First-principles data

RPBE run on BeSe (space group F-43m, cubic), shear plane (111), shear direction [11-2], remaining stresses zero (remark: not checked against measurements; another distortion may set in much earlier) finished: engineering shear strain γ at the ideal shear strength = 43.8 %
HSE06 run on diamond cubic Si (space group Fd-3m), Pt on Si's site next to interstitial Li, charge 0, spin 1/2, about C1 symmetry, nucleus: Pt with 4 Si at 2.34 to 2.36 Å and 1 Li at 2.50 Å, part of the defect and with the most spin (remark: transition-metal guests' couplings missed their lab check; the ground state is unsure; the orbital term is left out, and may be large) finished: b(¹⁹⁵Pt) (A∥ = a_iso + 2b) = 265 MHz
HSE06 on r²SCAN geometries run on an extra Sn atom in amorphous Si4O5N2, charge +2, Fermi level at mid-gap, mean over cells' lowest sites (remark: not checked against measurements; a learned potential made the glass) finished: E_sol vs. isolated Sn atom = -0.94 eV
r²SCAN on HSE06 geometries run on monoclinic ZrO2 (space group P2_1/c, monoclinic), point defect Ir(Zr), charge +3, spin 2, about C1 symmetry, nucleus: Ir with 6 O at 1.86 to 2.00 Å, part of the defect and with the most spin (remark: transition-metal guests' couplings missed their lab check; the orbital term is left out, and may be large; the isotropic part lacks core polarization; in a test radical the isotropic part was over 25% off the all-electron value) finished: anisotropic ¹⁹³Ir hyperfine constant b (A∥ = a + 2b) = 0.52 MHz
rev-vdW-DF2 run on reaction Ti(C6H6)2* → Ti(cyclo[CCHCHCHCHCH])(C6H6)* + H* on Si/Ti-terminated Ti5Si3(0001) (remark: this method puts whole depositions too far uphill; the program warned about an electronic state) finished: ΔE_rxn (species adsorbed separately) = -2.62 eV
PBEsol (partly with r²SCAN force constants) + T-matrix run on B1 MgO, point defect Zn(i), charge state +2 (remark: not checked against measurements; the defect's scattering is probably a little low; a charged defect's resonance can depend on the cell's size) finished: lowest resonance frequency of phonon scattering from scattering phase shifts, sharp and broad resonances alike = 2.5 THz
PBEsol run on H-terminated Si0.5Ge0.5(100)-(2×1) (one H per dimer atom), band of the C-H stretch of CH2 bonded to C and N (the higher in wavenumber of 2 such; 2 modes per cell) at the reacting site after the step Si-H* + Hf(NEtMe)4 → Si-Hf(NEtMe)3* + HNEtMe, cell area 1.2 nm² (remark: not checked against measurements; one random arrangement of the alloy; the product may have lower forms; rough, from few k-points) finished: IR intensity per cell summed over both in-plane directions = 20 km/mol
harmonic transition-state theory on rev-vdW-DF2 run on loss of the CH3C(CH)C(CH2)CH3 ligand from adsorbed Ru(CH3C(CH)C(CH2)CH3)(CO)3, giving Ru(CO)3* + CH3C(CH)C(CH2)CH3*, on Ru(0001) (remark: this method missed its lab check on barriers; a ligand is bound by another atom than usual) finished: 300 °C reverse rate constant per site at unit coverages, log10(k/s⁻¹) = 7.2
r²SCAN+rVV10 with HSE06 band edges run on rock-salt PbSe, point defect O(Se), best-case growth conditions for incorporation, μ_O = -2.54 eV and μ_Se = -1.33 eV with the elemental standard states as zero (remark: not checked against measurements) finished: energy of formation for net charge 0 with the electron chemical potential at the VBM = 0.98 eV, defect formation energy with EF halfway between the VBM and CBM = 0.98 eV
HSE06 on r²SCAN geometries run on amorphous In-Zn oxide (In:Zn = 1:1), 90 O atoms, defect-free, quenched sample 7 (remark: such values missed their lab check; a learned potential made the glass) finished: absolute oxygen-17 quadrupolar coupling C_Q averaged over all oxygen atoms = 3.04 MHz, mean absolute ¹⁷O C_Q of the 21 OM3 sites (M = metal) = 4.79 MHz, mean absolute ¹⁷O C_Q of the 69 OM4 sites (M = metal) = 2.51 MHz
transition-state theory on RPBE with r²SCAN+rVV10's prefactor run on nickel adatom on silver (100) (remark: the same calculation in r2SCAN+rVV10 missed its lab check on barriers) finished: k_hop per path along the easiest direction (T = 25 °C) = 0.70 s⁻¹, k_hop per path along the easiest direction (T = 100 °C) = 260 s⁻¹, k_hop per path along the easiest direction (T = 250 °C) = 220000 s⁻¹, k_hop per path along the easiest direction (T = 400 °C) = 9.3e+06 s⁻¹
harmonic transition-state theory on optB88-vdW//rev-vdW-DF2 run on the reaction Mo(CH2CHCH2)Cp(CO)2* → Mo(cyclo[CCHCHCHCH])(CH2CHCH2)(CO)2* + H* on Mo(321) precovered with 1.8 CH2CHCH2 per nm², 1.67 nm² cell (remark: the same calculation in rev-vdW-DF2 missed its lab check on clean surfaces' barriers; the layer rearranges into a higher form than its reference, and a lower one may exist; the search may have missed a lower arrangement of the layer; may be too fast, as any rise to the separated fragments isn't counted) finished: log10(sr) at 300 °C, with sr the reactive sticking coefficient without blocking by the layer = 0.0
RPBE on r²SCAN geometries run on Cu (space group Fm-3m, cubic), vacancy-mediated migration of Ca, Cu-site substitutional–vacancy pair, vacancy also on the Cu site (remark: the same calculation in r2SCAN missed its lab check on differences between solutes) finished: activation energy of diffusion with equilibrium vacancies = 1.10 eV, diffusion activation energy at constant vacancy concentration = 0.13 eV
transition-state theory on rev-vdW-DF2//r²SCAN+rVV10 run on fluorinated anatase TiO2(101) with 5.2 terminal and 5.2 bridging F per nm², etch step *TiF + HF(g) → *TiF-F + H (on 1 O), where F is shared with Ti (HF splitting its H-F bond), at a site with one Ti that starts bonded to O at 1.86, O at 1.93, O at 1.93, O at 1.96, O at 2.00 and F at 1.98 Å, 1.16 nm² cell (remark: not checked against measurements) finished: log10 of the forward rate per vacant site (s⁻¹) from the gas at a reactant partial pressure of 1 Torr and 25 °C = -22.8, log10 of the forward rate per vacant site (s⁻¹) from the gas at a reactant partial pressure of 1 Torr and 250 °C = -12.0, log10 of the forward rate per vacant site (s⁻¹) from the gas at a reactant partial pressure of 1 Torr and 600 °C = -6.3, log₁₀ of the surface reaction rate constant k (s⁻¹) from the adsorbed state at 25 °C = -16.0, log₁₀ of the surface reaction rate constant k (s⁻¹) from the adsorbed state at 250 °C = -4.3
HSE06 ΔSCF on r²SCAN geometries run on amorphous mixed oxide of indium, gallium and zinc in the atomic proportions 2:3:1, Ga atom (with a share of the trapped electrons; neighbours O at 1.88, 1.88 and 2.07 Å; nearest metal In at 2.72 Å; 1.45 Å from the defect) at an O vacancy (charge 0; the missing O was bonded to 2 In and 1 Ga; nearest metals Ga at 1.5 Å, In at 2.4 Å, In at 2.5 Å, Zn at 2.9 Å and Ga at 2.9 Å) (remark: not checked against measurements; a learned potential made the glass) finished: Ga 2p XPS binding energy shift vs. the mean over Ga atoms in the defect-free film = -0.66 eV
G0W0@ωB97X-D3(BJ)//ωB97X-D3(BJ) run on gaseous SnCl2(NMe3), name: dichloro(trimethylamine)tin (remark: not checked against measurements) finished: ionization energy of occupied level 2, counted from the highest, degenerate levels grouped = 10.5 eV, ionization energy of occupied level 3, counted from the highest, degenerate levels grouped = 10.7 eV, ionization energy of occupied level 4, counted from the highest, degenerate levels grouped = 10.8 eV, ionization energy of occupied level 5, counted from the highest, degenerate levels grouped = 11.2 eV, ionization energy of occupied level 6, counted from the highest, degenerate levels grouped = 11.5 eV, ionization energy of occupied level 7, counted from the highest, degenerate levels grouped = 12.0 eV